Calculated properties

formula  space group  case  method  result
Cu₂HfS₄Zn  I-42m, No. 121  +1.6% biaxial strain in the (001) plane  PBEsol+U  strain energy 2.310 meV/atom; mean in-plane stress (negative in compression) 1.257 GPa
AlGaNa₂Se₄  I-42m, No. 121  -  PBEsol  formation energy -0.92 eV per atom
OsRe  Pmma, No. 51  -  SG4  D(E) averaged from about 0.4 eV below to about 0.4 eV above E_F 0.654 states/eV per atom; mixing enthalpy (reference states: Re and Os, both in space group P63/mmc) -96.74 meV/atom
AsNSc₂  P4/mmm, No. 123  -  PBEsol+SOC  computed band gap 0.00 eV
AgInSe₃Zn  Cm, No. 8  -  PET-OMat-S (machine-learned potential)  formation energy -0.51 eV per atom
CGaNSi  P3m1, No. 156  on the lattice of AlSiCN  HSE06+BSE  real part of the complex refractive index at 589 nm with excitonic effects 2.579
RhPt  P4/mmm  -  r²SCAN  formation energy -0.02 eV per atom
GeMoPd  P-62m, No. 189  -  r2SCAN+SOC  D(E) averaged from about 0.2 eV below to about 0.2 eV above E_F 0.762 states/eV per atom
HfS₆Se₂TiZr₂  Cm, No. 8  -  HSE06+D3  average distance between Hf and its 6 nearest neighbours 2.565 angstrom; average distance between Ti and its 6 nearest neighbours 2.485 angstrom
AsB₅N₃P  Imm2, No. 44  +2.25% shear strain between [001] and [100]  GFN1-xTB (tight binding)  computed smallest direct gap 2.897 eV
Pb4GeSn3  Cmm2  +3.6% uniaxial strain along [001], other dimensions held  r²SCAN  wavenumber of the lowest-lying optical phonon at the Brillouin zone centre (negative if imaginary) 17.80 cm-1
Hg₃Se₂Te₂Zn  Pmm2, No. 25  -  SOGGA  cell volume per atom 29.6 Å3/atom
Mo₃Nb₄Pt  Pmmm, No. 47  +3% biaxial strain in the (001) plane  MACE-MPA-0 (machine-learned potential)  cell volume per atom 17.4 Å3/atom
Ba₂GaPd₃  Pmm2, No. 25  -  r²SCAN  formation energy -0.62 eV per atom
ClLi₄N  R-3m, No. 166  +0.5% biaxial strain in the (0001) plane  PBEsol  wavenumber of the lowest-lying optical phonon at the Brillouin zone centre (negative if imaginary) 136.5 cm-1; κ_l,avg (300 K) 3.020 W m-1 K-1; κ_L perpendicular to c at room temperature 3.263 W m-1 K-1; c-axis lattice thermal conductivity at room temperature 2.536 W m-1 K-1; mean κ_lat of the monoisotopic crystal at room temperature 3.053 W m-1 K-1
CaSc₃  P-6m2, No. 187  -  r²SCAN  D(E) averaged from about 0.2 eV below to about 0.2 eV above E_F 1.697 states/eV per atom; average Fermi velocity 1.266 10⁵ m/s; ħω_p (directional average) 2.020 eV; ħω_p,ab 2.228 eV; free-carrier plasma energy in the c direction 1.522 eV; orientationally averaged ρλ figure of merit 25.17 10⁻¹⁶ Ω m²